Within HSE06, the neutral point defect Vac_{In} in In1 Mg2 Rh3 in Cmmm, no. 65 (54-atom supercell, elemental reference states) (remark: doubtful: it includes the strain energy of another functional's geometry) is found to have a defect formation enthalpy ΔHf of 4.51 eV.